1. wurtzite AlN with 4.17% Zn and 4.17% Sn on the cation sublattice, stress-free, one quasi-random Al44Zn2Sn2N48 cell, single domain: LDA (remark: the same calculation in r2SCAN+rVV10 missed its lab check) piezoelectric coefficient d33 6.0 pm/V, piezoelectric coefficient d31 -2.6 pm/V, piezoelectric coefficient d15 -3.5 pm/V, clamped-film piezoelectric coefficient d33,f along c 4.45 pm/V
2. polar orthorhombic (Pca21) ZrO2 with Te on 6.25% of the cation sites, stress-free, one quasi-random Zr30Te2O64 cell, single domain, axis 1 the long one and 3 along the polarization as counted from fluorite: r2SCAN (remark: not checked against measurements) piezoelectric coefficient d33 -0.9 pm/V, piezoelectric coefficient d31 -4.3 pm/V, piezoelectric coefficient d32 -2.2 pm/V, piezoelectric coefficient d15 -3.7 pm/V, piezoelectric coefficient d24 8.6 pm/V, clamped-film piezoelectric coefficient d33,f along c -2.84 pm/V
3. wurtzite AlN with 25% Be and 25% Ge on the cation sublattice, stress-free, one quasi-random Al24Be12Ge12N48 cell, single domain: r²SCAN+rVV10 (remark: this method missed its lab check) piezoelectric coefficient d33 2.9 pm/V, piezoelectric coefficient d31 -1.2 pm/V, piezoelectric coefficient d15 -1.6 pm/V, clamped-film piezoelectric coefficient d33,f along c 2.36 pm/V
4. Y/Nb co-substituted Pca2₁ Hf0.5Zr0.5O2 (Y on 12.5% of cation sites, Nb on 12.5% of cation sites), stress-free, one quasi-random Hf12Zr12Y4Nb4O64 cell, single domain, axis 1 the long one and 3 along the polarization as counted from fluorite: r²SCAN+rVV10 (remark: not checked against measurements) piezoelectric coefficient d33 -2.9 pm/V, piezoelectric coefficient d31 -4.6 pm/V, piezoelectric coefficient d32 -2.7 pm/V, piezoelectric coefficient d15 -3.7 pm/V, piezoelectric coefficient d24 9.2 pm/V, clamped-film piezoelectric coefficient d33,f along c -5.04 pm/V
5. wurtzite AlN with Sc on 12.5% of the cation sites, stress-free, one quasi-random Al42Sc6N48 cell, single domain: PBEsol piezoelectric coefficient d33 10.2 pm/V, piezoelectric coefficient d31 -4.0 pm/V, piezoelectric coefficient d15 -3.1 pm/V, clamped-film piezoelectric coefficient d33,f along c 6.80 pm/V
6. wurtzite AlN with 12.5% Mg and 4.17% W on the cation sublattice, stress-free, one quasi-random Al40Mg6W2N48 cell, single domain: HSE06 (remark: the same calculation in r2SCAN+rVV10 missed its lab check) piezoelectric coefficient d33 8.7 pm/V, piezoelectric coefficient d31 -3.2 pm/V, piezoelectric coefficient d15 -2.5 pm/V, clamped-film piezoelectric coefficient d33,f along c 6.29 pm/V
7. ZrO2 (polar orthorhombic, Pca2_1) with Sc on 6.25% of cation sites and O-site vacancies of which 1.56% of O sites are compensating and 3.12% uncompensated, stress-free, one quasi-random Zr30Sc2O61 cell, single domain, axis 1 the long one and 3 along the polarization as counted from fluorite: HSE06 (remark: not checked against measurements) piezoelectric coefficient d33 -2.5 pm/V, piezoelectric coefficient d31 -3.0 pm/V, piezoelectric coefficient d32 -2.0 pm/V, piezoelectric coefficient d15 -3.1 pm/V, piezoelectric coefficient d24 7.8 pm/V, clamped-film piezoelectric coefficient d33,f along c -4.00 pm/V
8. polar orthorhombic (Pca21) Hf0.5Zr0.5O2 with La on 6.25% of the cation sites, Si on 3.12% of the cation sites and compensating vacancies on 1.56% of the O sites, stress-free, one quasi-random Zr15Hf14La2SiO63 cell, single domain, axis 1 the long one and 3 along the polarization as counted from fluorite: r2SCAN (remark: not checked against measurements) piezoelectric coefficient d33 -1.3 pm/V, piezoelectric coefficient d31 -2.5 pm/V, piezoelectric coefficient d32 -2.6 pm/V, piezoelectric coefficient d15 0.2 pm/V, piezoelectric coefficient d24 10.3 pm/V, clamped-film piezoelectric coefficient d33,f along c -3.08 pm/V
9. wurtzite GaN with 16.7% Mg and 16.7% Zr on the cation sublattice, stress-free, one quasi-random Ga32Mg8Zr8N48 cell, single domain: LDA (remark: the same calculation in r2SCAN+rVV10 missed its lab check) piezoelectric coefficient d33 12.8 pm/V, piezoelectric coefficient d31 -4.9 pm/V, piezoelectric coefficient d15 -4.3 pm/V, clamped-film piezoelectric coefficient d33,f along c 8.19 pm/V
10. polar orthorhombic (Pca21) HfO2 with Gd on 6.25% of the cation sites, Si on 3.12% of the cation sites and compensating vacancies on 1.56% of the O sites, stress-free, one quasi-random Hf29Gd2SiO63 cell, single domain, axis 1 the long one and 3 along the polarization as counted from fluorite: PBEsol (remark: not checked against measurements) piezoelectric coefficient d33 -1.1 pm/V, piezoelectric coefficient d31 -1.0 pm/V, piezoelectric coefficient d32 -1.8 pm/V, piezoelectric coefficient d15 1.4 pm/V, piezoelectric coefficient d24 11.2 pm/V, clamped-film piezoelectric coefficient d33,f along c -1.97 pm/V
11. wurtzite Al0.67Sc0.33N with 8.33% Zn on the cation sublattice and 8.33% O on the anion sublattice, stress-free, one quasi-random Al28Sc16Zn4N44O4 cell, single domain: PBEsol (remark: the same calculation in r2SCAN+rVV10 missed its lab check) piezoelectric coefficient d33 39.5 pm/V, piezoelectric coefficient d31 -13.3 pm/V, piezoelectric coefficient d15 -2.3 pm/V, clamped-film piezoelectric coefficient d33,f along c 19.06 pm/V
12. wurtzite GaN with titanium substituted on 12.5% of cation sites and a compensating cation-vacancy concentration of 4.17% of cation sites, stress-free, one quasi-random Ga40Ti6N48 cell, single domain: HSE06 (remark: the same calculation in r2SCAN+rVV10 missed its lab check) piezoelectric coefficient d33 3.8 pm/V, piezoelectric coefficient d31 -1.5 pm/V, piezoelectric coefficient d15 -2.6 pm/V, clamped-film piezoelectric coefficient d33,f along c 2.88 pm/V
13. Zn-doped wurtzite BeO with Zn on 8.33% of cation sites, stress-free, one quasi-random Be44Zn4O48 cell, single domain: LDA (remark: not checked against measurements) piezoelectric coefficient d33 1.6 pm/V, piezoelectric coefficient d31 -0.8 pm/V, piezoelectric coefficient d15 -1.2 pm/V, clamped-film piezoelectric coefficient d33,f along c 1.19 pm/V
14. Gd-doped wurtzite Al0.83Sc0.17N with Gd on 8.33% of cation sites, stress-free, one quasi-random Al36Sc8Gd4N48 cell, single domain: r²SCAN+rVV10 (remark: this method missed its lab check) piezoelectric coefficient d33 13.3 pm/V, piezoelectric coefficient d31 -5.2 pm/V, piezoelectric coefficient d15 -3.4 pm/V, clamped-film piezoelectric coefficient d33,f along c 8.21 pm/V
15. Si-doped, O-deficient polar orthorhombic Pca2_1 Hf0.5Zr0.5O2 with Si on 3.12% of cation sites and uncompensated vacancies on 1.56% of O sites, stress-free, one quasi-random Zr16Hf15SiO63 cell, single domain, axis 1 the long one and 3 along the polarization as counted from fluorite: HSE06 (remark: not checked against measurements) piezoelectric coefficient d33 -1.1 pm/V, piezoelectric coefficient d31 -4.4 pm/V, piezoelectric coefficient d32 -2.4 pm/V, piezoelectric coefficient d15 -3.7 pm/V, piezoelectric coefficient d24 6.7 pm/V, clamped-film piezoelectric coefficient d33,f along c -2.92 pm/V
16. wurtzite Al0.67Sc0.33N with 8.33% Ca and 8.33% Hf on the cation sublattice, stress-free, one quasi-random Al24Sc16Hf4Ca4N48 cell, single domain: PBEsol (remark: the same calculation in r2SCAN+rVV10 missed its lab check; uncertain, as one strain is very soft; functionals disagree widely) piezoelectric coefficient d33 130.3 pm/V
17. In-doped wurtzite AlN with In on 50% of cation sites, stress-free, one quasi-random Al24In24N48 cell, single domain: LDA (remark: the same calculation in r2SCAN+rVV10 missed its lab check) piezoelectric coefficient d33 6.5 pm/V, piezoelectric coefficient d31 -3.1 pm/V, piezoelectric coefficient d15 -5.7 pm/V, clamped-film piezoelectric coefficient d33,f along c 4.39 pm/V
18. wurtzite Al0.67Sc0.33N with 8.33% Mg and 8.33% Si on the cation sublattice, stress-free, one quasi-random Al24Sc16Si4Mg4N48 cell, single domain: HSE06 (remark: the same calculation in r2SCAN+rVV10 missed its lab check) piezoelectric coefficient d33 25.8 pm/V, piezoelectric coefficient d31 -9.1 pm/V, piezoelectric coefficient d15 -2.4 pm/V, clamped-film piezoelectric coefficient d33,f along c 13.48 pm/V
19. Sr-doped polar orthorhombic HfO2 (Pca2₁) with Sr on 3.12% of cation sites and charge-compensating vacancies on 1.56% of O sites, stress-free, one quasi-random Hf31SrO63 cell, single domain, axis 1 the long one and 3 along the polarization as counted from fluorite: PBEsol (remark: not checked against measurements) piezoelectric coefficient d33 -2.0 pm/V, piezoelectric coefficient d31 -2.3 pm/V, piezoelectric coefficient d32 -2.4 pm/V, piezoelectric coefficient d15 -2.8 pm/V, piezoelectric coefficient d24 6.8 pm/V, clamped-film piezoelectric coefficient d33,f along c -3.55 pm/V
20. wurtzite ZnO with uncompensated vacancies on 2.08% of the O sites, stress-free, Zn48O47 cell, single domain: LDA (remark: not checked against measurements; may be wrong, to judge by measurements) piezoelectric coefficient d33 11.1 pm/V, piezoelectric coefficient d31 -5.6 pm/V, piezoelectric coefficient d15 -13.0 pm/V, clamped-film piezoelectric coefficient d33,f along c 5.42 pm/V
21. wurtzite GaN with Sc on 41.7% of the cation sites, with the dopants confined to every second basal plane, stress-free, Ga28Sc20N48 cell, single domain: r2SCAN (remark: the same calculation in r2SCAN+rVV10 missed its lab check) piezoelectric coefficient d33 9.6 pm/V, piezoelectric coefficient d31 -3.8 pm/V, piezoelectric coefficient d15 -4.6 pm/V, clamped-film piezoelectric coefficient d33,f along c 5.79 pm/V
22. wurtzite GaN with 25% Be and 25% Hf on the cation sublattice, stress-free, one quasi-random Ga24Be12Hf12N48 cell, single domain: PBEsol (remark: the same calculation in r2SCAN+rVV10 missed its lab check) piezoelectric coefficient d33 11.3 pm/V, piezoelectric coefficient d31 -4.4 pm/V, piezoelectric coefficient d15 -1.6 pm/V, clamped-film piezoelectric coefficient d33,f along c 7.08 pm/V
23. Sm-doped polar orthorhombic ZrO2 (Pca2₁) with Sm on 18.8% of cation sites and charge-compensating vacancies on 4.69% of O sites, stress-free, one quasi-random Zr26Sm6O61 cell, single domain, axis 1 the long one and 3 along the polarization as counted from fluorite: HSE06 (remark: not checked against measurements; the polar phase is strongly distorted) piezoelectric coefficient d33 0.7 pm/V, piezoelectric coefficient d31 -1.9 pm/V, piezoelectric coefficient d32 -1.9 pm/V, piezoelectric coefficient d15 1.8 pm/V, piezoelectric coefficient d24 8.2 pm/V, clamped-film piezoelectric coefficient d33,f along c -0.50 pm/V
24. Pca2₁ ZrO2 with 6.25% La on cation sites and 3.12% H on anion sites, stress-free, one quasi-random Zr30La2O62H2 cell, single domain, axis 1 the long one and 3 along the polarization as counted from fluorite: PBEsol (remark: not checked against measurements) piezoelectric coefficient d33 -2.8 pm/V, piezoelectric coefficient d31 -2.6 pm/V, piezoelectric coefficient d32 -2.8 pm/V, piezoelectric coefficient d15 -3.4 pm/V, piezoelectric coefficient d24 8.6 pm/V, clamped-film piezoelectric coefficient d33,f along c -4.62 pm/V
25. hexagonal wurtzite GaN containing scandium on 25% of cation sites, arranged as whole columns along [0001], stress-free, Ga36Sc12N48 cell, single domain: HSE06 (remark: the same calculation in r2SCAN+rVV10 missed its lab check) piezoelectric coefficient d33 7.0 pm/V, piezoelectric coefficient d31 -2.9 pm/V, piezoelectric coefficient d15 -3.1 pm/V, clamped-film piezoelectric coefficient d33,f along c 4.69 pm/V
26. wurtzite Al0.67Sc0.33N with 6.25% Be on the cation sublattice compensated by V_N on 2.08% of N sites, stress-free, one quasi-random Al29Sc16Be3N47 cell, single domain: HSE06 (remark: the same calculation in r2SCAN+rVV10 missed its lab check) piezoelectric coefficient d33 22.6 pm/V, piezoelectric coefficient d31 -8.2 pm/V, piezoelectric coefficient d15 -2.9 pm/V, clamped-film piezoelectric coefficient d33,f along c 12.57 pm/V
27. Sc-doped wurtzite GaN with Sc on 25% of cation sites, stress-free, one quasi-random Ga36Sc12N48 cell, single domain: HSE06 (remark: the same calculation in r2SCAN+rVV10 missed its lab check) piezoelectric coefficient d33 8.2 pm/V, piezoelectric coefficient d31 -3.3 pm/V, piezoelectric coefficient d15 -3.0 pm/V, clamped-film piezoelectric coefficient d33,f along c 5.33 pm/V
28. wurtzite AlN with 8.33% Si on the cation sublattice and 8.33% C on the anion sublattice, stress-free, one quasi-random Al44Si4C4N44 cell, single domain: r2SCAN (remark: the same calculation in r2SCAN+rVV10 missed its lab check) piezoelectric coefficient d33 5.0 pm/V, piezoelectric coefficient d31 -2.0 pm/V, piezoelectric coefficient d15 -2.2 pm/V, clamped-film piezoelectric coefficient d33,f along c 3.89 pm/V
29. Pca2₁ HfO2 with 6.25% Y on cation sites and 3.12% F on anion sites, stress-free, one quasi-random Hf30Y2O62F2 cell, single domain, axis 1 the long one and 3 along the polarization as counted from fluorite: PBEsol (remark: not checked against measurements) piezoelectric coefficient d33 -2.0 pm/V, piezoelectric coefficient d31 -2.6 pm/V, piezoelectric coefficient d32 -1.9 pm/V, piezoelectric coefficient d15 -2.7 pm/V, piezoelectric coefficient d24 7.4 pm/V, clamped-film piezoelectric coefficient d33,f along c -3.41 pm/V
30. wurtzite AlN with 16.7% Mg and 16.7% Sn on the cation sublattice, stress-free, one quasi-random Al32Mg8Sn8N48 cell, single domain: LDA (remark: the same calculation in r2SCAN+rVV10 missed its lab check) piezoelectric coefficient d33 7.7 pm/V, piezoelectric coefficient d31 -3.3 pm/V, piezoelectric coefficient d15 -4.6 pm/V, clamped-film piezoelectric coefficient d33,f along c 5.45 pm/V
31. polar orthorhombic (space group No. 29) ZrO2 co-substituted with La (12.5% of cation sites) and Ce (6.25% of cation sites) plus compensating O-site vacancies (3.12% of O sites), stress-free, one quasi-random Zr26La4Ce2O62 cell, single domain, axis 1 the long one and 3 along the polarization as counted from fluorite: r²SCAN+rVV10 (remark: not checked against measurements; the polar phase is strongly distorted) piezoelectric coefficient d33 -1.4 pm/V, piezoelectric coefficient d31 0.0 pm/V, piezoelectric coefficient d32 -1.4 pm/V, piezoelectric coefficient d15 3.4 pm/V, piezoelectric coefficient d24 8.4 pm/V, clamped-film piezoelectric coefficient d33,f along c -1.90 pm/V
32. B-doped wurtzite AlN with B on 12.5% of cation sites, stress-free, one quasi-random Al42B6N48 cell, single domain: HSE06 (remark: the same calculation in r2SCAN+rVV10 missed its lab check) piezoelectric coefficient d33 4.4 pm/V, piezoelectric coefficient d31 -1.8 pm/V, piezoelectric coefficient d15 -1.6 pm/V, clamped-film piezoelectric coefficient d33,f along c 3.34 pm/V